Calculated properties

## LaCl3(10-10), top La atom (originally bonded to 8 Cl) carrying 3 tfac (the surface has 3 Cl fewer; tfac = trifluoroacetylacetonate), 1.96 nm² cell
r²SCAN+rVV10 results
Bader charge of the La atom: 2.24 e
total ligand charge by Bader partitioning: -2.22 e
outward displacement of the La atom: 0.32 Å
d_min(La–surface): 2.95 Å
remaining back-bond count of the La atom to the surface: 5